Computed values

Experimentally, Fe (Im-3m) has a bulk modulus of 160 GPa (approximate value).
Q: What does PET-OMat-S (machine-learned potential) give for Fe (space group Fm-3m)?
A: The bulk modulus is 108 GPa.

Task: estimate the PBEsol result for ErZn5 (space group P6/mmm) (ε_[0001] = -1.5%, uniaxial).
Answer: net magnetic moment 0.4 μB/atom

Q: What does r²SCAN give for Fe2Ni (space group Fm-3m)?
A: The volume is 14 Å³/atom.

In the lab, CSi (cubic, F-43m) at ambient pressure shows a smallest direct gap of 6.0 eV (300 K).
Q: What does HSE06 give for 4H-CSi (at a pressure of 4 GPa)?
A: The computed smallest direct gap is 4.437 eV.